Computed values

KCu2BiCl6 (R-3, rhombohedral)
functional: vdW-DF-cx
formation energy: -1.1 eV/atom

NbWGe2Si2 (P4mm, tetragonal)
functional: PET-OMAD-S (machine-learned potential)
formation energy: -0.4 eV/atom

Mg2GeSiP4 (I-4, tetragonal)
functional: HSE06
formation energy: -0.4 eV/atom

AgCuHgSiS4 (I-4, tetragonal)
functional: HSE06
formation energy: -0.5 eV/atom

W3MoS2Se6 (Pmm2, orthorhombic)
functional: SCAN+rVV10
remark: doubtful: it includes the strain energy of another functional's geometry
formation energy: -0.6 eV/atom

IrCu2 (C2/m, monoclinic)
functional: GGA-PBEsol
formation energy: 0.2 eV/atom

Sn2CGe (P-4m2)
functional: r²SCAN+SOC
remark: doubtful: it includes the strain energy of another functional's geometry
formation energy: 0.6 eV/atom

CuNiSn (P4/nmm, tetragonal)
functional: HSE06
remark: doubtful: it includes the strain energy of another functional's geometry
formation energy: -0.1 eV/atom

W3Al (Pm-3n, cubic)
functional: PET-OMAD-S (machine-learned potential)
formation energy: 0.0 eV/atom

NiCu2Al3 (P-3m1, trigonal)
functional: LDA
formation energy: -0.4 eV/atom

C2Si3 (Cm, monoclinic)
functional: GGA-PBEsol
formation energy: 0.4 eV/atom

La2Pt (I4/mcm)
functional: r²SCAN
formation energy: -0.8 eV/atom